DFT results

Crystal; Space group; Case; Theory; Remark; Result
rhodium silicide (RhSi); No. 62; interstitial tin (Sn_i); RPBE on r2SCAN geometries; "not checked against measurements; it pushes an atom of Si off its site"; Sn defect formation energy (reference: elemental bulk Sn) 3.23 eV
H elimination from adsorbed SiH4 to adsorbed SiH3 on Si-terminated IrSi(011) (lattice axes b < a < c) carrying 5.7 F/nm²; -; slab area 1.57 × 10⁻¹⁴ cm² per cell; harmonic transition-state theory on RPBE//rev-vdW-DF2; "the surface itself rearranges; an adsorbed state may be short-lived; the layer rearranges into a lower form than its reference; the layer has a lower arrangement that the search missed; the saddle has no imaginary mode on a rigid slab; may be too fast, as any rise to the separated fragments isn't counted"; log10 of the reverse rate constant in s⁻¹ at 300 °C, per site at unit coverages 4.9
cleavage of iodine from surface-bound AlI4, with AlI3 and I both staying adsorbed, on Al3Ti(110) terminated by aluminum; -; -; r2SCAN+rVV10//rev-vdW-DF2; "the same calculation in rev-vdW-DF2 missed its lab check; a pose with a barely broken bond is lower"; activation energy from the adsorbed reactant 0.56 eV
HF-induced splitting of SiH2(GeH3)-GeH3 (SiGe model cluster) at its Si–Ge bond under aqueous conditions; -; 6 additional explicit H₂O, etchant at 1 mol L⁻¹, associative reaction path; ωB97M-V/C-PCM//B3LYP-D4; "this method missed its lab check; in ωB97M-V/SMD it lies below a neighboring minimum, so is no barrier from that side"; TS3 free energy referenced to the free reactants (H transfer, 25 °C) 98.7 kJ/mol
amorphous ternary oxide containing indium and zinc in a mole ratio of 2 to 1; -; "O atom (bonded to 3 In and 1 Zn; 2.74 Å from the defect) at an O vacancy with one H 2.5 Å away (charge -1; as H on metal; the missing O was bonded to 4 In; the metals nearest to the vacant site are In at 1.6 Å, In at 1.9 Å, In at 2.4 Å, In at 2.6 Å and Zn at 3.6 Å)"; LAK on r2SCAN geometries; "such values missed their lab check; a learned potential made the glass; it may ionize in a larger cell; metals trap two of the electrons, and in HSE06 such forms are almost never as stable as charge +1"; ¹⁷O C_Q -2.92 MHz
adlayer of tmeda on Al-terminated Ni2Al3(10-11); -; 1.21 nm² cell, tmeda: tetramethylethylenediamine; r2SCAN+rVV10//rev-vdW-DF2; not checked against measurements; "coverage-averaged adsorption energy at 0.8/nm², per adsorbate, negative when stable -1.76 eV; coverage-averaged adsorption energy at 1.7/nm², per adsorbate, negative when stable -1.41 eV; coverage-averaged adsorption energy at 2.5/nm², per adsorbate, negative when stable -1.20 eV"
bare CoSi2(111) slab whose topmost trilayer is Si–Co–Si; -; W atom (bonded to 5 Cl, and to Co and 2 Si of the surface) of intact adsorbed WCl5, surface coverage 0.91 nm⁻²; PBEsol ΔSCF on r2SCAN+rVV10 geometries; "its lab check passed, but had no case like this; may be in another magnetic state; its calibration, in a metal, may not carry over; at best metastable, as a reacted form is lower; less sure for a transition metal in a compound"; W 4f7/2 core-level binding energy (CLBE, Fermi-level reference, aligned to one measured peak) 32.02 eV
clean GaP(001)-(2×4) mixed-dimer reconstruction; -; "reaction AsH2C(CH3)3(g) → AsHC(CH3)3* + H* (dissociative adsorption; AsHC(CH3)3 goes to the Ga atom and H to the P atom) at the two atoms of one dimer (bare Ga and bare P), simulation box cross-sectional area: 2.36 nm2"; rev-vdW-DF2//r2SCAN+rVV10; r2SCAN+rVV10 missed its lab check on barriers; "Ea (from the adsorbed state) 0.83 eV; transition-state energy relative to the separated reactants 0.08 eV; reverse activation energy 1.10 eV"